DFT results

| compound | symmetry | case | theory | remark | result | expt. |
|---|---|---|---|---|---|---|
| Ca$_4$PCl$_5$ | C2/m, no. 12 | -2% uniaxial strain along [100] | MACE-MPA-0 (machine-learned potential) | - | strain energy E$_s$ 2.146 meV per atom; stress along the uniaxial loading direction (positive for tension) -1.225 GPa | - |
| Pd4Al3 | Immm | - | HISS | - | volume 14.6 Å³ per atom | - |
| ZrWFe2 | P4/mmm | - | HSE06 | doubtful | ΔE$_f$ 0.24 eV/atom | - |
| Mg3Cu2 | P-3m1 | - | LDA | doubtful: it includes the strain energy of another functional's geometry | ΔE$_f$ -0.01 eV/atom | - |
| Pt2AgAu | P2/m | +2% biaxial strain in the (001) plane | SOGGA | doubtful | strain energy E$_s$ 13.49 meV per atom | - |
| Ta3ZrW2 | P4/mmm | - | PET-OMat-S (machine-learned potential) | - | bulk modulus B 174 GPa | - |
| Sc$_3$Pt$_2$Zn | P4/mmm, no. 123 | - | PET-OMat-S (machine-learned potential) | - | ΔE$_f$ -0.97 eV/atom | - |
| Y$_2$InS | R-3m, no. 166 | on the lattice of Sc2InS | r²SCAN | - | average distance from each atom to its closest neighbor 2.708 Å; average distance from the Y site to its 3 nearest neighbors 2.610 Å | - |
| Mn$_4$C$_5$ | I4/m, no. 87 | - | SCAN | - | magnetic moment per atom 0.83 μB per atom | - |
| 8H-ZnS | - | -3.6% biaxial strain in the (10-10) plane | HSE06 | - | computed direct band gap 3.352 eV; strain energy E$_s$ 22.45 meV per atom; average in-plane stress (tensile positive) -5.093 GPa | unstrained ZnS (8H, P63mc): band gap 3.83 eV |
| Rb$_2$Na$_2$HfTe$_4$ | C222, no. 21 | on the lattice of Cs2Na2HfTe4 | r²SCAN | - | average high-frequency dielectric constant 3.643; polarization-averaged long-wavelength refractive index 1.909 | - |
| CdI2-type HfS$_2$ | - | +3.6% shear strain between [1-100] and [11-20] | r²SCAN+D3(BJ) | - | average distance from each atom to its closest neighbor 2.519 Å; minimum distance from Hf to its nearest neighbors 2.519 Å; maximum first-shell Hf–neighbour separation r$_{max}$ 2.550 Å | - |
| Ti$_4$Pt$_4$PbSi$_3$ | I-42m, no. 121 | - | OFR2 | - | computed band gap E$_g$ 1.00 eV | - |
| Zr3SSe5 | P3m1 | -1% biaxial strain in the (0001) plane | PET-OMat-S+D3(BJ) (machine-learned potential) | - | lowest optical-branch frequency at the BZ center (negative for an imaginary mode) 27.13 cm-1 | - |
| Ba4Zr3O10 | I4/mmm | - | r²SCAN | - | ΔE$_f$ -3.51 eV/atom | - |
| Hf$_4$Mo | R-3m, no. 166 | - | r²SCAN | - | volume 20.6 Å³ per atom | - |
| ScCu4Cd | F-43m | +2.4% biaxial strain in the (110) plane | r²SCAN | without LO-TO splitting | highest optical phonon frequency at Γ 288 cm-1 | - |
| Ra2ZrSnO6 | Fm-3m | - | LC-ωPBE | - | computed band gap E$_g$ 11.22 eV | - |
| In2B3As2Sb3 | Imm2 | - | PET-MAD-S 1.6 (machine-learned potential) | - | volume 21.7 Å³ per atom | - |
| SrPdH4 | Immm | +4.5% shear strain between [001] and [100] | PET-OMAD-S (machine-learned potential) | - | lowest optical-branch frequency at the BZ center (negative for an imaginary mode) 106.8 cm-1 | - |
| HfZr$_2$ | P6/mmm, no. 191 | - | HISS | - | volume 22.9 Å³ per atom | - |
| α-ThSi2-type LaGe$_2$ | - | +1.5% uniaxial strain along [001] | HSE06 | without LO-TO splitting | highest optical phonon frequency at Γ 217 cm-1 | - |
| YLuPdZnO$_6$ | R3, no. 146 | - | PBEsol | - | bulk modulus B 119 GPa | - |
| AlGa$_3$S$_6$ | P1, no. 1 | - | PBEsol | - | ε(0) 10.1 | - |